bare Pt(111), one impact of a neutral 14.3 eV Xe atom, incident at 45° from the normal, on a line that passes 0.88 Å from Pt at the top and 1.29 Å from Pt at the top, slab at 0 K | r2SCAN molecular dynamics (remark: one trajectory, not a mean) | residual kinetic energy of the retained atoms when the run ends at 314 fs 2.58 eV | ΔE_pot at end of run (314 fs) 3.37 eV | energy transferred to the surrounding solid, modelled by damping, over the full 314 fs trajectory 2.24 eV
graphite(0001) surface, one impact of a neutral 5 eV Ar atom, incidence angle 60° from the surface normal, impact parameters 1.42 and 1.17 Å to two top-layer C atoms, slab at 0 K | r2SCAN molecular dynamics (remark: the total energy wasn't well conserved; the error in the total energy is over a tenth of the energy lost; one trajectory, not a mean) | residual kinetic energy of the retained atoms when the run ends at 239 fs 0.94 eV | ΔE_pot at end of run (239 fs) 0.11 eV | energy transferred to the surrounding solid, modelled by damping, over the full 239 fs trajectory 0.33 eV
clean W(100), one impact of a neutral 25 eV He atom, incident along the normal, on a line that passes 1.87 Å from W at the top and 1.94 Å from W at the top, slab at 0 K | r2SCAN molecular dynamics (remark: one trajectory, not a mean) | residual kinetic energy of the retained atoms when the run ends at 97 fs 1.09 eV | ΔE_pot at end of run (97 fs) 1.00 eV | energy transferred to the surrounding solid, modelled by damping, over the full 97 fs trajectory 0.02 eV
Si(100)-(2×1):Cl with one Cl per dimer Si atom, one impact of a neutral 25 eV Ar atom, incident along the normal, aimed at a point 0.1 Å from the middle of the widest gap between the top atoms, on a line that passes 1.90 Å from Si 1.2 Å below the top and 0.15 Å from Si 2.5 Å below the top, slab at 0 K | r2SCAN molecular dynamics (remark: the slab is thin for this impact; one trajectory, not a mean) | residual kinetic energy of the retained atoms when the run ends at 568 fs 2.62 eV | ΔE_pot at end of run (568 fs) 10.75 eV | energy transferred to the surrounding solid, modelled by damping, over the full 568 fs trajectory 11.68 eV
adsorbate-free monoclinic HfO₂(-111), one impact of a neutral 50 eV Ar atom, incident along the normal, on a line that passes 0.83 Å from O 1.0 Å below the top and 1.46 Å from Hf 1.5 Å below the top, slab at 0 K | r2SCAN molecular dynamics (remark: one trajectory, not a mean) | residual kinetic energy of the retained atoms when the run ends at 454 fs 13.18 eV | ΔE_pot at end of run (454 fs) 14.83 eV | energy transferred to the surrounding solid, modelled by damping, over the full 454 fs trajectory 18.82 eV